Simulation summary

We ran DFT (PBEsol) on Co2 Ni3 Ru1 (P3m1) and found that its E_form is 0.10 eV/atom.
We ran DFT (r2SCAN) on Bi1 Ca1 Sb1 Zn1 (I4/mmm) and found that its E_form is -0.54 eV/atom.
When BaPbCoGe2 (I4mm) is calculated with SevenNet-l3i5 (machine-learned potential), the E_form is -0.26 eV/atom.
We ran r2SCAN+D3(BJ) on Hf3ZrS2Se6 (P3m1) and found that its E_form is -1.64 eV/atom.
When Bi6Se4S2Te3 (P-1) is calculated with TM (remark: doubtful: it includes the strain energy of another functional's geometry), the E_form is -0.33 eV/atom.
When brownmillerite Ba2In2O5 is calculated with DFT-LDA (remark: doubtful: it includes the strain energy of another functional's geometry), the E_form is -2.35 eV/atom.
When Ni1 Ru1 Sc2 (Fm-3m) is calculated with DFT-LDA (remark: doubtful: it includes the strain energy of another functional's geometry), the E_form is -0.56 eV/atom.
We ran DFT (PBEsol) on Ca2 Ni1 Si3 (P-62m) and found that its E_form is -0.54 eV/atom.